| crystal | space group | system | method | work function [eV] |
|---|---|---|---|---|
| tetragonal SnPt$_5$P | #123 | (101) slab, top layer a half layer of Pt, then Pt and Pt | DFT (r2SCAN) | 4.9 |
| hexagonal AlPtZr | #189 | (10$\bar{1}$0) slab, top layer Zr, then Pt | DFT (r2SCAN) | 3.7 |
| hexagonal Er$_5$Ge$_3$C | #193 | (10$\bar{1}$1) slab, top layer Er, then ErGe | DFT (r2SCAN) | 3.0 |
| tetragonal Ga$_7$MgSr$_2$ | #115 | (001) slab, top layer a half layer of Sr, then Ga | DFT (r2SCAN) | 2.9 |
| thulium nickel borocarbide | I4/mmm, tetragonal | (101)-oriented surface, Ni termination above B | DFT (r2SCAN) | 4.8 |
| tetragonal TaAs (tantalum monoarsenide) | #109 | (103) slab, top layer Ta, then TaAs | DFT (r2SCAN) | 4.9 |
| D019 Co$_3$W | - | (0001) slab, top layer Co3W, then Co3W | DFT (r2SCAN) | 5.0 |
| rhombohedral IrLa$_8$Se$_4$S$_3$ | #166 | (10$\bar{1}$1) slab, top layer La (out of 4 La), then SeS$_2$ (out of Se$_2$S$_2$) and 4 La | r²SCAN+rVV10 | 1.9 |
| orthorhombic Pt$_3$B | #44 | (011) slab, top layer Pt, then Pt and B | DFT (r2SCAN) | 5.3 |
| cubic Bi$_3$Ba$_4$ | #220 | (211) slab, top layer Ba, then Bi | r²SCAN+rVV10 | 2.9 |
| orthorhombic ZnRh$_2$YCa | #44 | (011) slab, top layer a half layer of Zn, then Rh and Y | DFT (r2SCAN) | 3.7 |
| MgAu2 | Cmcm | (010) surface, ending in Au over Au | DFT (r2SCAN) | 4.8 |